According to AM05, a neutral Te vacancy (next to 2 Hf and 1 Zr) in a sheet of HfZrS2Te2 (36-atom cell) has a vacuum work function of 4.7 eV.